{"compound": "exchange reaction InH(CH3)2(g) + SiH4(g) → InH2(CH3)(g) + SiH3CH3(g)", "method": "ωB97X-D3(BJ)", "In-H distance (new bond in the first product) [Å]": 1.73, "In-H Mayer bond order (new bond in the first product)": 0.94, "Hirshfeld charge on the In in the first product [e]": 0.50, "Si-C distance (new bond in the second product) [Å]": 1.87, "Si-C Mayer bond order (new bond in the second product)": 1.10, "Hirshfeld charge on the Si in the second product [e]": 0.31}
{"compound": "the gas-phase protolysis InHF2 + H2 → InH2F + HF", "method": "ωB97X-D3(BJ)", "In-H distance (new bond in the first product) [Å]": 1.70, "In-H Mayer bond order (new bond in the first product)": 0.95, "Hirshfeld charge on the In in the first product [e]": 0.63, "H-F distance (new bond in the second product) [Å]": 0.93, "H-F Mayer bond order (new bond in the second product)": 0.97}